Calculations on Ba4Y3AgAl4O15 (P3m1) with r²SCAN yield a formation energy from the elements of -3.2 eV atom⁻¹. Calculations on BNSO5F2 (P1) with rev-vdW-DF2 yield a net spin moment of 0.0 μ_B/atom. With r²SCAN, we obtain for RaBa2SrCe4As8 (C2/m) a net spin moment of 0.0 μ_B/atom. Calculations on Nb3Sb2Te5 (I-43m) (NM calculation) with r2SCAN+rVV10 yield a cell volume per atom of 24 A^3/atom. With r²SCAN, we obtain for CaNi3B (Pm-3m) a crystal density of 6.01 g/cm3, an energy relative to competing phases of 142 meV/atom, a crystal binding energy relative to isolated atoms of 4.63 eV atom⁻¹ and a DOS(E_F) of 0.46 per eV per atom. With r²SCAN, we obtain for PdCdAs (F-43m) a cell volume per atom of 20 A^3/atom. With isotropic Eliashberg theory in r2SCAN, we obtain for CaNiCuP2 (P4/nmm) a r2SCAN superconducting transition temperature from isotropic Eliashberg theory of 0.0 K. With Boltzmann equation in r2SCAN, we obtain for low quartz (silicon(IV) oxide) (temperature: 600) a r²SCAN-calculated mean κ_ph at 600 K of 3.4 W/m·K, a minimum principal component of κ_ph(600 K) from the BTE at the r²SCAN level of 2.86 W/m·K, a κ_L anisotropy (max/min) at 600 K from the r²SCAN phonon BTE of 1.58, an average frequency-normalised phonon linewidth at 600 K (Boltzmann transport, r2SCAN) of 4.00 % and a r2SCAN BTE coherent share of κ_lat at 600 K of 22.00 %. With an optimally tuned hybrid (PBE-based), we obtain for Rb2Si4O9 (P-1) a tuned fraction of short-range exact exchange of 36.7 % and a WF spread Ω for the orbital used to tune the hybrid of 2.12 Å². With r²SCAN, we obtain for V2Mn5Co2Al3 (Immm) a B_0 of 108 GPa. With r2SCAN+rVV10, we obtain for Ti3Ru3AsP2 (P-6) a crystal density of 7.72 g/cm3, an energy relative to competing phases of 2 meV/atom, a crystal binding energy relative to isolated atoms of 6.02 eV atom⁻¹ and a DOS(E_F) of 0.69 per eV per atom. With r2SCANh, we obtain for IrTa3O9 (P63) a cell volume per atom of 11 A^3/atom. Calculations on MgNb4O10 (P1) with derived from AMSET without the carriers' screening of phonons (r2SCAN's bands fitted to HSE06's, with spin-orbit coupling), and from the phonons' Boltzmann equation (r2SCAN) yield a peak p-type ZT at 600 K with the lattice thermal conductivity scaled from 300 K of 0.060. With r²SCAN, we obtain for Zr4O5F (P-42m) an rms group velocity of electrons at the Fermi energy of 7.33 10⁵ m/s, a ħω_p,a of 3.63 eV, a plasma frequency for light polarized along b of 3.63 eV and a plasma frequency along the c axis of 1.10 eV. Calculations on Zn2BeS3 (P-4m2) with HSE06 yield a formation energy from the elements of -1.0 eV atom⁻¹. Calculations on the Ag3VSe4 (211) surface (P-43m) with r²SCAN (remark: may be polar) yield a surface energy γ of 0.4 J m-2. Calculations on MgZn2O3 (R3m) with r²SCAN yield a net spin moment of 0.0 μ_B/atom. With r2SCAN+U+rVV10, we obtain for vanadium trifluoride oxide (P-421m) a shear modulus of 17 GPa and a Young's modulus of 40 GPa. With HSE06+D3, we obtain for AlHfTe3 (R-3) (remark: with a line 81% as strong at 127 cm⁻¹) a HSE06 frequency of the most intense IR mode of 310 cm⁻¹. Calculations on TiIr2Zn (Fm-3m) with r²SCAN yield a crystal density of 14.70 g/cm3, an energy relative to competing phases of -113 meV/atom, a crystal binding energy relative to isolated atoms of 5.88 eV atom⁻¹ and a DOS(E_F) of 0.08 per eV per atom. Calculations on Ba3Bi4 (P213) with r2SCAN+rVV10 yield a formation energy from the elements of -0.9 eV atom⁻¹. Calculations on Ni3Si2 (P-3m1) with r²SCAN yield a theoretical bandgap of 0.0 eV. Calculations on the antifluorite dirhodium phosphide (110) surface with r²SCAN yield a work function Φ of 4.8 eV. Calculations on Ba2AgBiTi4O12 (Amm2) with r²SCAN yield a cell volume per atom of 13 A^3/atom. Calculations on K2Cu3Se3 (C2/m) with r2SCAN+rVV10 yield a net spin moment of 0.0 μ_B/atom. With r²SCAN, we obtain for the Os3Al2Ge3 (100) surface (P-4n2) a work function Φ of 4.7 eV. With HSE06, we obtain for CsHgSb (Cmcm) a theoretical bandgap of 0.9 eV. With r2SCAN+U, we obtain for the ErZrRu2 (331) surface (Fm-3m) a work function Φ of 3.5 eV. With phonons at Γ and the response to a field (r2SCAN), we obtain for Fe2ZnGa4Ge (Pnnm) (temperature: 600, bands: hse06, carriers: holes, doping: 19) a static permittivity entered in the AMSET transport calculation of 40.5 and an effective polar phonon frequency in energy units of 33 meV. Calculations on Cd3Si2As2Te4 (I-42d) with r2SCAN+rVV10 yield a B_0 of 45 GPa. With r2SCAN+rVV10, we obtain for Ba4PtSb2 (I-42d) a net spin moment of 0.0 μ_B/atom. Calculations on half-Heusler ScNiBi with r²SCAN yield a cell volume per atom of 20 A^3/atom.